DFT results

With r2SCAN+rVV10, we obtain for wurtzite AlN doped with In (16.7% of all cation sites), with the dopants restricted to alternating c-planes (Al<sub>40</sub>In<sub>8</sub>N<sub>48</sub> cell at its equilibrium lattice parameters) an effective coordination number of Al of 4.0, a mean bond length of Al of 1.902 Å, an effective coordination number of In of 4.0, a mean bond length of In of 2.104 Å, an effective coordination number of N of 3.8 and a mean bond length of N of 1.919 Å.
Calculations on the fourth transition state in the aqueous cleavage of the Si-O bond of Si(OH)2F-OSiH3 (a cluster model of SiO2) by water (helped by acetic acid) (3 further explicit waters, etchant at 1 mol/L, associative path; at this point: Si-O breaks) with ωB97M-V/SMD//B3LYP-D4 yield a Si-O Wiberg bond order (bond to the leaving group) of 0.23, an intrinsic atomic orbital charge on the central Si of 1.95 e and an intrinsic atomic orbital charge on the leaving O of -0.86 e.
With HSE06 on r2SCAN geometries, we obtain for a Zn atom (with a share of the trapped electrons; neighbours O at 1.96, 1.99 and 2.30 Å; nearest metal Zn at 2.42 Å; 3.77 Å from the defect) at interstitial H (charge -1; as a hydroxyl; nearest metals Zn at 2.6 Å, In at 2.7 Å, In at 2.7 Å, In at 2.8 Å and Zn at 3.0 Å) in amorphous In-Ga-Zn oxide (In:Ga:Zn = 2:1:2) (remark: such values missed their lab check; a learned potential made the glass; metals trap two of the electrons, and in HSE06 such forms are almost never as stable as charge +1; includes a lasting rearrangement of the glass) a quadrupole coupling C_Q of ⁶⁷Zn of 29.2 MHz and a field-gradient asymmetry η of 0.48.
With ωB97X-D3(BJ), we obtain for gaseous CoH(OSi(CH3)(OSiH3)2)Cp(CO) a dipole moment of 4.81 D.